Simulation summary

- CrMoN₆Ti₄ [C2/m, monoclinic]: r2SCAN meta-GGA (remark: doubtful: it includes the strain energy of another functional's geometry) mixing enthalpy with respect to Immm Ti₂CrN₃ and Immm Ti₂MoN₃ -1.952 meV/atom